First-principles data

According to r2SCAN, F at the Σ5 (310)[001] symmetric tilt grain boundary in fcc Al (substituting on the most open Al site, one solute atom per 1.01 nm²) (remark: this method missed its lab check; the solute relaxes over 1 Å off that site) has a segregation energy from its most stable form, off the lattice sites beside an empty Al site, in bulk Al (negative if bound) of -0.63 eV.